Calculated properties

Within transition-state theory on optB88-vdW//r²SCAN+rVV10, bis(ethylcyclopentadienyl)ruthenium adsorbed on a full inhibitor layer of acetic acid (bound by AcOH + OH* → C2H3O2* + H2O; 0.7 per nm²) on methylated amorphous SiO2 with 2.8 Si-CH3/nm² and 1.4 OH/nm² (model of SiOCH) (1.45 nm² cell, gas at 10 Pa) (remark: not checked against measurements; one patch of a glass that a learned potential made; the slab may have a lower form; with estimated vibrations) is found to have a log10(equilibrium coverage) of the molecularly adsorbed species at 250 °C, as a fraction of sites and with reactions neglected of -6.1. an O vacancy binding two H atoms in amorphous In-Ga-Zn-O (In:Ga:Zn = 1:3:2) was studied in r2SCAN (remark: a learned potential made the glass; not checked against measurements), where its standard deviation over sites of the lowest single-hop migration barrier for H moving between metal atoms, charge state 0 equals 0.31 eV, its standard deviation across sites of the lowest single-step barrier for H2 formation from two metal-bound H atoms in charge state 0 equals 0.17 eV and its site-to-site standard deviation of the lowest single-hop barrier from two metal-bound H atoms to one metal-bound H and a hydroxyl group in charge state 0 equals 0.55 eV. Co at the (20-21)[1-210] symmetric tilt grain boundary in hcp Ru (1.39 solute atoms per nm²) was studied in PBEsol (remark: the same calculation in r2SCAN missed its lab check), where its minimum segregation energy over all sites, relative to the most stable bulk Ru site (negative if bound) equals -0.34 eV. Within r²SCAN ΔSCF on HSE06 geometries, a Ga atom (bonded to 4 P at 2.36 Å; 2.7 Å into the GaP from the interface) in a stack of pseudomorphic GaP/Si(001) (remark: atoms' shifts narrowly missed their lab check; one small model of the interface) is found to have a gallium 2p binding energy minus its average over the interior of the GaP of -0.02 eV.